First-principles data

compound; symmetry; system; theory; remark; result
beryllium-doped wurtzite ZnO (50% of cation sites); -; stress-free, single Zn24Be24O48 special quasirandom structure, lowest-barrier path found without constraints for polarization reversal in 48 formula units; r2SCAN+rVV10; -; "volume per cation site (TS) 18.58 Å³; lattice parameter ratio c/a of the transition-state structure 1.657; theoretical Eg (at the transition state) 2.99 eV"
wurtzite ZnO; P63mc; Sn on Zn's site, charge +2; r²SCAN; such values missed their lab check, which had only other elements; mean initial-state Zn 2p binding energy shift of 10 atoms at 3.3 Å from the defect centre, relative to the pristine crystal 1.01 eV
bare Mo(110) slab; -; "reaction MoO2Cl2 → MoO2Cl* + Cl* at a full inhibitor layer of methanesulfonic acid (bound by MeSO3H → CH3SO3* + ½ H2; 5.9 per nm²), less one molecule per cell,, cell footprint 1.54 nm², gas pressure set to 10 Pa"; transition-state theory on rev-vdW-DF2//r2SCAN+rVV10; "not checked against measurements; its electronic state is in doubt; the inhibitors move aside, over an unknown barrier; the product can fall back, so it assumes a further step that takes 1 s; the reference layer relaxed to a lower form; with estimated vibrations"; "base-10 logarithm of the per-site net rate in s⁻¹ at 250 °C, assuming no competing reactions -10.3; base-10 logarithm of the per-site net rate in s⁻¹ at 400 °C, assuming no competing reactions -11.2; base-10 logarithm of the per-site net rate in s⁻¹ at 550 °C, assuming no competing reactions -11.7"
zirconium diboride (ZrB2); P6/mmm, No. 191; vacancy-mediated Ru diffusion, occupying the Zr lattice site, associated with a missing Zr atom; RPBE on r2SCAN geometries; "not checked against measurements; an upper bound; activation energies built on it missed their lab check"; "activation energy for migration within the (001) plane 4.95 eV; Em (3D), upper bound 7.35 eV; highest transition-state energy among the impurity hops, referenced to the ground-state impurity–vacancy complex 3.80 eV"
low-density a-InGaZnO4 model with ρ = 4.75 g·cm⁻³; -; "O atom (bonded to 1 Ga and 2 Zn; 3.87 Å from the defect) at interstitial H (charge -1; as H on metal; nearest metals Ga at 1.6 Å, Ga at 2.0 Å, Ga at 2.8 Å, Zn at 3.3 Å and In at 3.4 Å)"; r²SCAN; "not checked against measurements; a learned potential made the glass; usually not the lowest form at this charge; without the cell's charged background, about 0.2 eV higher per unit of positive charge; with the core hole its sign may differ"; "initial-state chemical shift of the O 1s binding energy from its mean in the defect-free film -0.16 eV; initial-state ΔBE(O 1s) vs. the same atom without the defect -0.08 eV"
Σ3(110)/(114)[1-10] asymmetric tilt boundary of body-centered cubic iron; -; -; r²SCAN; "r2SCAN probably overstates its magnetism; a lower structure may exist"; largest interstitial void radius, measured to the nearest nucleus 1.86 Å
adsorbate reaction HI* + Br* ⟶ HBr* + I* on the (110) surface of tungsten; -; -; optB88-vdW//rev-vdW-DF2; the same calculation in rev-vdW-DF2 missed its lab check; reaction barrier referenced to the separately adsorbed reactants 0.20 eV
rutile stannic oxide; P42/mnm, No. 136; diffusion of the Si_Sn-v_Sn complex, path: the lowest for long-range travel along one line, charge -4; r²SCAN; "a rival form or path lies close; not checked against measurements"; "activation volume for migration (positive when the barrier increases with pressure) 3.7 Å³; rate of change of the diffusion barrier with equibiaxial tensile strain in the (001) plane -220 meV/%; lowest (signed) strain coefficient of the migration energy among orientations, under uniaxial tension along [100] -47 meV/%; maximum strain derivative of the migration barrier over orientations, uniaxial stress along [100] (tensile strain positive) -41 meV/%"
CaPt5; P6/mmm, No. 191; -; r²SCAN; not checked against measurements; "total Fermi surface area, summed over both spins 26.1 Å⁻²; vF (Fermi-surface average) 6.27 ×10⁵ m/s; DOS at EF 0.510 states/(eV atom)"
amorphous SiO2 bearing 4.1 OH groups per square nanometer; -; "Si atom (in a molecule with no bond to the surface; bonded to 3 Cl and Si; one of 2 alike) of intact adsorbed Si2Cl6, at a coverage of 0.69/nm²"; PBEsol ΔSCF on r2SCAN+rVV10 geometries; "not checked against measurements; one small patch, and a learned potential made the glass; the surface is metastable, as it has a lower form"; Si 2p3/2 CLS vs. the Si site with 3 Cl and one Si as bonded neighbors in gas-phase Si2Cl6 -0.60 eV
hexagonal gallium(III) nitride; -; interstitial Ti atom, charge +3, spin 1/2, about Cs symmetry, nucleus: Ga with 4 N at 1.93 to 2.05 Å, 4.2 Å from the atom with the most spin, mean of 2 alike; HSE06; the isotropic part lacks core polarization; "smallest-magnitude principal value of the ⁶⁹Ga hyperfine tensor -4.17 MHz; middle principal value of A(⁶⁹Ga) by magnitude -4.85 MHz; ⁶⁹Ga A-tensor eigenvalue of largest magnitude -5.87 MHz"
Ni3Pb2S2; R-3m; r2SCAN structure; r2SCAN + SOC + Boltzmann transport with a constant mean free path; the same calculation in r2SCAN missed its lab check; "effective carrier density derived from the magnitude of the averaged Hall coefficient at 295 K 1.13 ×10²² cm⁻³; μ_Hall/ℓ (T = 295 K, MFP ℓ in nm) 1.66 cm²/Vs"
magnesium-doped wurtzite BeO (41.7% of cation sites); -; unstressed, disorder represented by a single Be28Mg20O48 quasirandom cell; HSE06; not checked against measurements; "static k value perpendicular to the c-axis at fixed strain 8.72; ε33^S (static) 9.56; ε∞ (E ⊥ c) 2.85; electronic contribution-only relative permittivity ε∞,33, 3 ∥ c 2.88"
gas-phase dissociative electron attachment e⁻ + CrO2HEt → CrO2Et⁻ (rearranged) + H; -; -; ωB97M-V//ωB97X-D3(BJ); "not checked against measurements; unsure, as CCSD(T) disagrees; the double hybrid and the other functionals disagree"; thermodynamic threshold energy at 0 K -0.44 eV
cubic zinc telluride; -; P atom occupying a Zn lattice site; HSE06; -; "no-phonon line energy for electron trapping by the defect in charge state +1 1.18 eV; relaxation energy for electron capture in charge state +1 0.85 eV; average phonon energy ⟨ħω⟩ for electron trapping at a defect of charge +1 21 meV; lower limit of the Huang-Rhys parameter for electron capture at q = +1 41.2; classical barrier for nonradiative electron capture in the +1 charge state 0.03 eV"
gas-phase dissociative ionization e⁻ + TeCl(OMe) → Te(OMe) + Cl⁺ + 2 e⁻; -; -; r2SCAN-D4//ωB97X-D3(BJ); not checked against measurements; thermodynamic threshold energy at 0 K 15.78 eV